DFT results

PET-OMat-S+D3(BJ) (machine-learned potential) gives Mg$_{3}$ZnGe$_{2}$O$_{8}$ (space group P$\bar{3}$m1) a bulk elastic modulus of 117 GPa.

MACE-MPA-0 (machine-learned potential) predicts that Ca$_{5}$Ga (space group P4/mmm) has a bulk elastic modulus of 20 GPa.

PET-OMAD-S (machine-learned potential) predicts that Ta$_{2}$Nb$_{2}$CN (space group P3m1) has a bulk elastic modulus of 227 GPa.

PBEsol gives Co$_{5}$Al$_{2}$In (space group I4/mmm) a bulk elastic modulus of 179 GPa.

PBEsol predicts that Na$_{2}$LiAc$_{3}$Sb$_{3}$H$_{3}$ (space group R32) has a bulk elastic modulus of 53 GPa.

LDA gives Cs3RbS2 (space group P-4m2) a bulk elastic modulus of 21 GPa.

PBEsol gives WRuCoIr (space group Pmmm) a bulk elastic modulus of 343 GPa.

PBEsol predicts that InGa$_{2}$Al$_{2}$P$_{5}$ (space group Imm2) has a bulk elastic modulus of 82 GPa.

SevenNet-0 (machine-learned potential) gives InAl$_{2}$GaO$_{6}$ (space group Cm) a bulk elastic modulus of 148 GPa.

PBEsol gives Ti$_{6}$IrSb (space group Pm$\bar{3}$) a bulk elastic modulus of 152 GPa.

HSE06 gives the Rh-Ni-Ir-Al compound Rh4NiIrAl6 (space group I4/mmm) a bulk elastic modulus of 215 GPa.

PET-MAD-S 1.6 (machine-learned potential) gives AgAl$_{2}$AsTe$_{2}$ (space group I$\bar{4}$m2) a bulk elastic modulus of 52 GPa.